Calculated properties

## HfZrO4 in P-1, Pd on Zr's site, an ordered alloy
DD-RSH-CAM results
nearest-neighbour distance dNN of Pd (neighbour: O), charge -3: 2.09 Å
Pd off-site displacement, q = -3: 0.72 Å
nearest-neighbour distance dNN of Pd (neighbour: O), charge -4: 1.95 Å
Pd off-site displacement, q = -4: 1.26 Å

## tetragonal PbTiO3 in P4mm, interstitial Pd
DFT (r2SCAN) results
remark: this charge state isn't settled
nearest-neighbour distance dNN of Pd (neighbour: O), charge +4: 2.00 Å

## trigonal lithium niobate, Li-site Pd (PdLi)
hybrid DFT (HSE06) results
remark: this charge state isn't settled
nearest-neighbour distance dNN of Pd (neighbour: O), charge +1: 2.18 Å
Pd off-site displacement, q = +1: 0.11 Å
nearest-neighbour distance dNN of Pd (neighbour: O), charge 0: 2.15 Å
Pd off-site displacement, q = 0: 0.08 Å
nearest-neighbour distance dNN of Pd (neighbour: O), charge -1: 2.17 Å
Pd off-site displacement, q = -1: 1.02 Å

## orthorhombic HfO2 (hafnium oxide) in Pca2_1, Hf-site Pd (PdHf)
DFT (r2SCAN) results
remark: this charge state isn't settled
nearest-neighbour distance dNN of Pd (neighbour: O), charge +2: 1.94 Å
Pd off-site displacement, q = +2: 0.50 Å

## trigonal yttrium oxyfluoride, Y-site Pd (PdY)
hybrid DFT (HSE06) results
nearest-neighbour distance dNN of Pd (neighbour: O), charge -2: 2.11 Å
Pd off-site displacement, q = -2: 0.96 Å
nearest-neighbour distance dNN of Pd (neighbour: O), charge -3: 2.06 Å
Pd off-site displacement, q = -3: 1.10 Å